SnOF2 (Immm)
functional: HSE06 hybrid DFT
total magnetic moment per atom: 0.00 Bohr magnetons per atom

V2Tc8Mn6Ru8AlSi7 (Fm-3m)
functional: r2SCAN meta-GGA
total magnetic moment per atom: 0.00 Bohr magnetons per atom

CaCu3HfTc3O12 (R-3)
functional: HSE06 hybrid DFT
total magnetic moment per atom: 0.30 Bohr magnetons per atom

Th2BC (Cmcm)
functional: r2SCAN meta-GGA
total magnetic moment per atom: 0.00 Bohr magnetons per atom

Fe2GaB2 (I41/amd)
functional: r2SCAN meta-GGA
total magnetic moment per atom: 0.60 Bohr magnetons per atom

LaRuSiO5 (P-1)
functional: r2SCAN meta-GGA
total magnetic moment per atom: 0.00 Bohr magnetons per atom

SrTaCu2As3 (C2/m)
functional: r2SCAN meta-GGA
total magnetic moment per atom: 0.00 Bohr magnetons per atom

Co2Sn2Ge (P-6m2)
functional: r2SCAN meta-GGA
total magnetic moment per atom: 0.00 Bohr magnetons per atom

Na4HgNiO3 (P4/mmm)
functional: r2SCAN meta-GGA
total magnetic moment per atom: 0.00 Bohr magnetons per atom

K3OsTa2O6(BO3)2 (Ima2)
functional: r2SCAN meta-GGA
total magnetic moment per atom: 0.00 Bohr magnetons per atom

Y2Si5 (P4/mmm)
functional: r2SCAN meta-GGA
total magnetic moment per atom: 0.00 Bohr magnetons per atom

Y2Sc2ZrP3 (P-3m1)
functional: r2SCAN+rVV10
remark: the magnetic order is undecided
total magnetic moment per atom: 0.12 Bohr magnetons per atom

CuGa3O5 (P63/mmc)
functional: r2SCAN meta-GGA
total magnetic moment per atom: 0.00 Bohr magnetons per atom

Rh2WO6 (P42/mnm)
functional: r2SCAN+rVV10
total magnetic moment per atom: 0.00 Bohr magnetons per atom

Y4Sc5Zr2Rh9B16 (P6/mmm)
functional: DFT (PBEsol)
total magnetic moment per atom: 0.00 Bohr magnetons per atom

Heusler Co2MnSb
functional: r2SCAN meta-GGA
total magnetic moment per atom: 1.50 Bohr magnetons per atom

GaSnTaO6 (P-1)
functional: r2SCAN+rVV10
total magnetic moment per atom: 0.00 Bohr magnetons per atom

Ti3Cr3GeSiSb (P-6)
functional: r2SCAN meta-GGA
total magnetic moment per atom: 0.60 Bohr magnetons per atom

Y3Fe4Ni2Ge6 (I4/mmm)
functional: r2SCAN meta-GGA
remark: the magnetic order is undecided
total magnetic moment per atom: 0.73 Bohr magnetons per atom

purpurite (MnPO4)
functional: r2SCAN meta-GGA
total magnetic moment per atom: 0.00 Bohr magnetons per atom

Cu2O(SeO4) (C2/m)
functional: r2SCAN+U
total magnetic moment per atom: 0.00 Bohr magnetons per atom

Mg2FeV4O2(PO4)4(OH)2 (P-1)
functional: r2SCAN+U
remark: the magnetic order is undecided
total magnetic moment per atom: 0.36 Bohr magnetons per atom

TiMn2Rh (F-43m)
functional: r2SCAN meta-GGA
total magnetic moment per atom: 0.26 Bohr magnetons per atom

CuAlMo2N4 (R-3m)
functional: r2SCAN meta-GGA
total magnetic moment per atom: 0.00 Bohr magnetons per atom

SnGe2Si (R-3m)
functional: r2SCAN meta-GGA
total magnetic moment per atom: 0.00 Bohr magnetons per atom

Tb2CdGe2 (P4/mbm)
functional: r2SCAN meta-GGA
remark: 4f moments left out
total magnetic moment per atom: 0.00 Bohr magnetons per atom

BiMnV2Te2 (P-3m1)
functional: r2SCAN+rVV10
total magnetic moment per atom: 0.68 Bohr magnetons per atom

In2Te3 (Cc)
functional: r2SCAN+rVV10
total magnetic moment per atom: 0.00 Bohr magnetons per atom

Cr7Ge (Im-3m)
functional: r2SCAN meta-GGA
total magnetic moment per atom: 0.27 Bohr magnetons per atom

AuInHfO5 (P212121)
functional: r2SCAN meta-GGA
total magnetic moment per atom: 0.00 Bohr magnetons per atom

TlAgSe (Pnma)
functional: r2SCAN meta-GGA
total magnetic moment per atom: 0.00 Bohr magnetons per atom

Mo4B (P42/mnm)
functional: r2SCAN meta-GGA
total magnetic moment per atom: 0.00 Bohr magnetons per atom